{"compound": "CdCo2F6", "space_group": "P-31m, trigonal", "method": "DFT-PBEsol", "remark": "doubtful: the gap is so narrow that the bands may be inverted", "harmonic average of the effective mass of holes over crystal directions [mₑ]": 4.853}
{"compound": "Sn4GeS4Se6", "space_group": "Cm, monoclinic", "system": "freestanding sheet, 2 layers", "method": "r2SCAN+D3(BJ)-ATM", "harmonic average of the effective mass of holes over crystal directions [mₑ]": 0.375}
{"compound": "Cu3TaSSe3", "space_group": "R3m, rhombohedral", "method": "BEEF-vdW", "harmonic average of the effective mass of holes over crystal directions [mₑ]": 0.694}
{"compound": "RaCa2As2", "space_group": "P-3m1, trigonal", "method": "r2SCAN+SOC", "harmonic average of the effective mass of holes over crystal directions [mₑ]": 0.961}